When a B dopant on a Te site in alpha-TeO2 is calculated with r2SCAN with HSE06 band edges (remark: the host's gap may be too narrow; the carriers probably lie mostly on the host's atoms), the (+/-) defect level above the top of the valence band is 0.84 eV and the (+/-) defect level below the bottom of the conduction band is 3.32 eV.

When the gas-phase reaction ZrMe(NMe2)3 → Zr(NMe2)3 + Me is calculated with CCSD(T)//PBE0-D3(BJ) (remark: not checked against measurements), the bond dissociation enthalpy at 298 K is 305.8 kJ/mol.

We ran PBEsol ΔSCF on r2SCAN+rVV10 geometries on a C atom (in CH3; bonded to 3 H, and to O of the surface) of reacted CH2 (turned into CH3 (with H from the slab, on O)) on a-Al2O3 functionalized with OH at 7.2 groups/nm² (adsorbed at a surface density of 0.90 × 10¹⁴ per cm²) (remark: one small patch, and a learned potential made the glass; the surface is metastable, as it has a lower form; other products may be lower) and found that its C 1s binding energy (referenced to the vacuum level of the adsorbate-free surface, calibrated to one measured line) is 291.58 eV.

When the reaction Si-N + NH3 → Si-NH2 + H-N of one molecule with one Si-N bond in amorphous silicon nitride with excess silicon and 13 at.% incorporated H (SiN:H, simulated as Si52N56H16) (one site selected for a low TS, d(Si–N) = 1.78 Å, neighbors: 3 N + 1 Si (attacked Si), 3 Si (leaving N), ∠Si–N–Si = 103°, 113° from this bond) is calculated with transition-state theory on r2SCAN+rVV10 (remark: not checked against measurements; the glass is a bond-switching model; may be several orders of magnitude too high; no tunnelling or back reaction), the intrinsic rate constant at 25 °C with the molecule in place at the bond (log10 of the value in s⁻¹) is -0.8 and the reaction rate per bond at 25 °C in equilibrium with a gas reservoir at 1 bar (log10 of the value in s⁻¹) is -0.8.

When the reaction ZnEt2 → C4H9Zn* + H* (by C-H scission; ZnEt2 = diethylzinc) at a full inhibitor layer of (dimethylamino)trimethylsilane (bound by SiMe3(NMe2) → SiC5H14N* + ½ H2; 2.0 per nm²) on pristine Mo(110) (lateral cell area: 1.54 nm²) is calculated with optB88-vdW//r2SCAN+rVV10 (remark: not checked against measurements; an unconfirmed saddle; the inhibitors move aside, over an unknown barrier), the ETS − E(separated reactants) is -0.36 eV, the activation barrier relative to the adsorbed state is 0.64 eV and the change in transition-state energy due to the inhibitor (inhibited − uninhibited, most favorable site on each) is 1.03 eV.

We ran r2SCAN-D4/SMD//B3LYP-D4 with no outer waters on the aqueous conversion of [Fe(OH)3(H2O)3] (distorted octahedral, sextet) to [Fe(OH)3(H2O)] (tetrahedral, sextet) (balancing H2O in the liquid state) (remark: not checked against measurements) and found that its change in standard Gibbs free energy at 25 °C is -15.5 kJ/mol.

We ran r2SCAN+rVV10 on zb-Al0.75Sc0.25N:In with In on 16.7% of cation sites (0 GPa, Al28Sc12In8N48 quasirandom supercell, single configuration) and found that its average Bader charge per Al atom is 2.48 e, its average Bader charge per Sc atom is 1.87 e, its average Bader charge per In atom is 1.49 e and its average Bader charge per N atom is -2.16 e.

When H in an interstitial position in monoclinic Ga2O3 (in the q = +1 charge state) is calculated with PBEsol (partly with r2SCAN force constants) + T-matrix (remark: not checked against measurements; the defect's scattering is probably a little low; a weak resonance can come from the cell's size; rough, as an atom is too loosely held to be harmonic), the frequency of resonant phonon scattering is 2.1 THz.

When the TiF3(PH3) + F channel of gas-phase TiF4(PH3) dissociation is calculated with r2SCAN-D4//ωB97X-D3(BJ) (remark: not checked against measurements), the bond dissociation energy at 0 K is 5.83 eV.

We ran r2SCAN+rVV10 on w-Ga0.917In0.083N with a 180° domain wall on (10-10) (IDB* (zigzag) domain wall, one random supercell of 216 sites, no configurational averaging) and found that its avg. Ga bond length, mid-domain is 1.949 Å, its avg. In bond length, mid-domain is 2.113 Å, its mean bond length dav of Ga in the domain-wall layer is 1.943 Å and its mean bond length dav of In in the domain-wall layer is 2.115 Å.

We ran transition-state theory with Eckart tunneling on r2SCAN-D4//ωB97X-D3(BJ) on the gas-phase formation of Rh(CH2CHCH2)2(SiH3) and SiH3CH2CHCH2 from Rh(CH2CHCH2)3 and Si2H6 by silylation (remark: not checked against measurements) and found that its log10 of the high-pressure-limit rate constant (cm³ molecule⁻¹ s⁻¹) at 100 °C is -22.0, its log10 of the high-pressure-limit rate constant (cm³ molecule⁻¹ s⁻¹) at 200 °C is -20.6, its log10 of the high-pressure-limit rate constant (cm³ molecule⁻¹ s⁻¹) at 300 °C is -19.7 and its log10 of the high-pressure-limit rate constant (cm³ molecule⁻¹ s⁻¹) at 400 °C is -19.0.

When an O atom (bonded to 2 In, 1 Ga and 1 Zn; 2.59 Å from the defect) at an O vacancy (charge 0; the missing O was bonded to 1 In, 1 Ga and 2 Zn; nearest metals Ga at 1.7 Å, In at 1.8 Å, Zn at 1.9 Å, Zn at 2.8 Å and Zn at 2.9 Å) in amorphous multicomponent oxide with In, Ga and Zn cations in a mole ratio of 5:1:6 is calculated with r2SCAN (remark: such values missed their lab check; a learned potential made the glass), the ¹⁷O quadrupole coupling constant (C_Q) is -2.00 MHz and the asymmetry parameter η of the electric field gradient tensor is 0.35.